Calculated properties

With DFT (r2SCAN), we obtain for ZnP₂ [#33] a net magnetic moment of 0.00 μB/atom. Calculations on Mg₅CdAs [#123] with r2SCAN+rVV10, from the optical spectrum yield a plasma energy of the free electrons of 5.51 eV.